Simulation summary

crystal  case  method  remark  result
atomic Si on the ferromagnetic Ni(100) surface  1.8 Si atoms/nm², most stable site  BEEF-vdW on rescaled rev-vdW-DF2 geometries  the same calculation in rev-vdW-DF2 missed its lab check on pure metals  adsorption energy of Si referenced to solid Si, negative if exothermic -1.06 eV
otherwise hydrogen-terminated Si(110) surface  reaction C2H2(g) → C2H2* (addition to dangling bonds; one C atom bonds to each site) at two top atoms that face each other across a trough (bare Si and bare Si), cell cross-section 1.25 nm² parallel to the surface  r2SCAN+rVV10  not checked against measurements  adsorption energy of the reactant before it reacts (negative values mean binding) -0.15 eV; reaction energy from separated reactants to product -3.00 eV
a-InGaZnO$_{4}$ model prepared by cooling at 3 K/ps  In atom (bonded to 6 O; to 7 O without the defect; 2.60 Å from the defect) at interstitial H (charge +1; as a hydroxyl; nearest metals In at 2.6 Å, In at 2.6 Å, In at 2.6 Å, Zn at 2.7 Å and Zn at 3.0 Å)  r2SCAN meta-GGA  not checked against measurements; a learned potential made the glass; without the cell's charged background, about 0.2 eV higher per unit of positive charge; with the core hole its sign may differ  initial-state indium 1s core-electron binding energy minus its mean value in the film without defects 0.50 eV; defect-induced initial-state shift in the In 1s binding energy of the same atom 0.02 eV
Pca2₁ ZrO$_{2}$ with 6.25% Ga on cation sites, compensated by vacancies on 1.56% of O sites  (001) film, in-plane biaxial strain -3%, a single quasi-random Zr$_{30}$Ga$_{2}$O$_{63}$ configuration, best (lowest) unconstrained path found for reversing P in 32 f.u.  r2SCAN meta-GGA  not checked against measurements; the path passes a structure below both polar states  ΔE$_{sw}$ (switching barrier) 29.1 meV per formula unit